compound  symmetry  system  theory  remark  result
AlN  -  substitutional nickel impurity at the aluminum site, charge -2, spin 1/2, about Cs symmetry, nucleus: Al with 4 N at 1.82 to 1.91 Å, 3.17 Å from the atom with the most spin  PBEsol on HSE06 geometries  -  ²⁷Al quadrupolar coupling constant -5.76 MHz; local spin population from Voronoi analysis 0.002 electrons
alpha-Al$_2$O$_3$  R-3c, No. 167  defect pair of a substitutional fluorine impurity at the oxygen site and a substitutional zinc impurity at the aluminum site, charge -1, spin 1/2, about C1 symmetry, nucleus: Al with 5 O at 1.83 to 2.00 Å, 3.27 Å from the atom with the most spin  DD-PBE0 on HSE06 geometries  this charge is never the stable one; the sign means little, as η is near 1  ²⁷Al quadrupolar coupling constant -3.36 MHz